Simulation summary

| compound | symmetry | method | calculated band gap [eV] |
|---|---|---|---|
| CeAu2ZnGe | I4mm | HSE06 | 0.00 |